First-principles data

We ran r2SCAN+D3(BJ) on In<sub>7</sub>RuSb<sub>8</sub> (P-4m2, no. 115) (far pair) (remark: doubtful) and found that its net spin moment of the cell is 0.500 μB, its largest spin moment on one atom is 0.134 μB and its interaction energy of the pair (negative for attraction) is -0.097 eV.
We ran PBEsol on In substituting for Si in GeSiO4 (I-4) (20% In) and found that its net spin moment of the cell is 1 μB and its largest spin moment on one atom is 0.146 μB.
When a neutral Ti vacancy defect in Na<sub>2</sub>TiTeO<sub>6</sub> (R3, no. 146) (40-atom cell) is calculated with LDA, the net spin moment of the cell is 4.001 μB and the largest spin moment on one atom is 0.534 μB.
When Zr substituting for Lu in Ba2Lu2O5 (P4/mmm) (1 in 8) is calculated with mBEEF, the net spin moment of the cell is 1 μB and the largest spin moment on one atom is 0.094 μB.
When a Cl-for-O substitution in LuAlB<sub>2</sub>O<sub>6</sub> (R-3, no. 148) (1 in 24) is calculated with PBEsol, the net spin moment of the cell is 1 μB and the largest spin moment on one atom is 0.166 μB.
When a neutral As vacancy defect in ordered In<sub>0.5</sub>Al<sub>0.5</sub>P<sub>0.75</sub>As<sub>0.25</sub> (Cmm2, no. 35) (32-atom cell) is calculated with revTPSS, the net spin moment of the cell is 1 μB and the largest spin moment on one atom is 0.069 μB.
When a Ge-for-Al substitution in ScAlO<sub>3</sub> perovskite (Pnma, no. 62) (12.5% Ge) is calculated with BEEF-vdW, the net spin moment of the cell is 0.999 μB and the largest spin moment on one atom is 0.336 μB.
When N substituting for Se (site 2 of 2) in W3Se2Te4 (P3m1) (1 in 8) is calculated with BEEF-vdW (remark: doubtful: the moment doesn't fit the electron count, so bands are partly filled on this k-mesh), the net spin moment of the cell is 0.675 μB and the largest spin moment on one atom is 0.136 μB.
We ran LAK on a neutral Bi antisite on the Te site (3-fold site) in a sheet of ordered BiSbSe<sub>1.5</sub>Te<sub>1.5</sub> (20-atom cell) and found that its net spin moment of the cell is 1 μB and its largest spin moment on one atom is 0.322 μB.
We ran PBEsol+D3(BJ)-ATM on neutral H at an interstitial site in SrPtO<sub>3</sub> (Cmcm, no. 63) (30-atom cell) (remark: doubtful: the moment doesn't fit the electron count, so bands are partly filled on this k-mesh) and found that its net spin moment of the cell is 0.776 μB and its largest spin moment on one atom is 0.167 μB.
When a neutral Nb vacancy defect in ordered Ta<sub>0.5</sub>Nb<sub>0.5</sub>As (Imm2, no. 44) (under -2.4% of biaxial strain in the (001) plane ({001} on the underlying tetragonal axes), 36-atom cell) is calculated with PBEsol (remark: doubtful), the net spin moment of the cell is 0.189 μB and the largest spin moment on one atom is 0.012 μB.
We ran PBEsol on a Sr-for-La substitution in LaY<sub>3</sub>O<sub>6</sub> (R3, no. 146) (1 in 4) and found that its net spin moment of the cell is 0.986 μB and its largest spin moment on one atom is 0.069 μB.
When a Si-for-As substitution in Li<sub>4</sub>SrAs<sub>2</sub> (R-3m, no. 166) (1 in 14) is calculated with PBEsol (remark: doubtful), the net spin moment of the cell is 0.136 μB and the largest spin moment on one atom is 0.027 μB.
When neutral Li at an interstitial site in RbCrO<sub>3</sub>Cl (P2<sub>1</sub>/c, no. 14) (24-atom cell) is calculated with r²SCAN, the net spin moment of the cell is 1 μB and the largest spin moment on one atom is 0.552 μB.
When Bi substituting for Ti in ilmenite NiTiO3 (R-3) (7.14% Bi) is calculated with PBEsol (remark: not the ground state), the net spin moment of the cell is 27 μB and the largest spin moment on one atom is 1.520 μB.
We ran PBEsol on an As-for-Zn substitution in ZnAl<sub>2</sub>O<sub>4</sub> spinel (Fd-3m, no. 227) (1 in 4) and found that its net spin moment of the cell is 1 μB and its largest spin moment on one atom is 0.267 μB.
When a Zn-for-Cu substitution in Cu<sub>2</sub>FeGeSe<sub>4</sub> (Fmm2, no. 42) (1 in 8) is calculated with HSE06 (remark: doubtful: the run may have ended in a false, metastable or unconverged electronic or spin state), the net spin moment of the cell is 0.000 μB and the largest spin moment on one atom is 3.432 μB.
When a neutral Ga antisite on the Ti site in TiGaF<sub>5</sub> (C2/c, no. 15) (28-atom cell) is calculated with PBEsol, the net spin moment of the cell is 1 μB and the largest spin moment on one atom is 0.214 μB.
We ran PBEsol+SOC on a Co-for-Hf substitution in HfS<sub>3</sub> (P2<sub>1</sub>/m, no. 11) (1 in 8) (remark: doubtful: the moment doesn't fit the electron count, so bands are partly filled on this k-mesh) and found that its net spin moment of the cell is 0.877 μB, its largest spin moment on one atom is 0.528 μB and its largest orbital moment on one atom, in size is 0.051 μB.
When a neutral Sr interstitial in SrRuIrO6 (P312) (27-atom cell) is calculated with AK13 (remark: doubtful), the net spin moment of the cell is 5 μB and the largest spin moment on one atom is 1.728 μB.
When an Ag-for-Mg substitution in Mg<sub>2</sub>InSbN<sub>4</sub> (Pmn2<sub>1</sub>, no. 31) (1 in 16) is calculated with r²SCAN, the net spin moment of the cell is 1 μB and the largest spin moment on one atom is 0.258 μB.
We ran HSE06 on a F-for-O substitution (site 2 of 3) in Ca<sub>3</sub>MgO<sub>4</sub> (Pmmm, no. 47) (1 in 16) (remark: doubtful) and found that its net spin moment of the cell is 0.000 μB and its largest spin moment on one atom is 0.000 μB.
We ran r²SCAN on Cr substituting for Si in orthorhombic BeSiN2 (Pna21) (1 in 8) and found that its net spin moment of the cell is 2 μB and its largest spin moment on one atom is 1.698 μB.
When a neutral Ga antisite on the N site (site 2 of 7) in Ga<sub>6</sub>AlN<sub>7</sub> (Cm, no. 8) (28-atom cell) is calculated with LDA (remark: doubtful: the moment doesn't fit the electron count, so bands are partly filled on this k-mesh), the net spin moment of the cell is 1.368 μB and the largest spin moment on one atom is 0.383 μB.
We ran r2SCAN+rVV10 on a Li-for-Cd substitution in orthorhombic Cd<sub>2</sub>SnO<sub>4</sub> (1 in 8) and found that its net spin moment of the cell is 1 μB and its largest spin moment on one atom is 0.184 μB.
When a neutral Si vacancy defect in langasite Ba<sub>3</sub>Fe<sub>3</sub>Si<sub>2</sub>TaO<sub>14</sub> (46-atom cell) is calculated with r²SCAN (remark: not the ground state), the net spin moment of the cell is 28 μB and the largest spin moment on one atom is 3.879 μB.
When a neutral In vacancy (site 1 of 3) in Sc2In3Ga3N8 (P3m1) (48-atom cell) is calculated with r2SCAN+D3(BJ)-ATM, the net spin moment of the cell is 3 μB and the largest spin moment on one atom is 0.655 μB.
We ran rVV10 on Al_Mn in potassium manganese hydride K2MnH6 (Fm-3m, cubic) (1 out of 4) and found that its net spin moment of the cell is 10 μB and its largest spin moment on one atom is 3.015 μB.
When a Zn-for-Cu substitution in AgCuF<sub>6</sub> (R-3, no. 148) (1 in 4) is calculated with r2SCAN+rVV10, the net spin moment of the cell is 1 μB and the largest spin moment on one atom is 1.073 μB.
We ran rVV10 on a vanadium-for-Hf substitution in HfTe<sub>5</sub> (Cmcm, no. 63) (1 in 6) (remark: doubtful) and found that its net spin moment of the cell is 0.987 μB and its largest spin moment on one atom is 1.238 μB.
We ran MS-PBEl on a neutral Mg antisite on the Sn site in MgGa<sub>2</sub>SnN<sub>4</sub> (Pm, no. 6) (32-atom cell) (remark: doubtful: the moment doesn't fit the electron count, so bands are partly filled on this k-mesh) and found that its net spin moment of the cell is 1.835 μB and its largest spin moment on one atom is 0.535 μB.
We ran rVV10 on a Fe-for-Te substitution in TeO<sub>2</sub> (C2/c, no. 15) (1 in 8) and found that its net spin moment of the cell is 4 μB and its largest spin moment on one atom is 2.916 μB.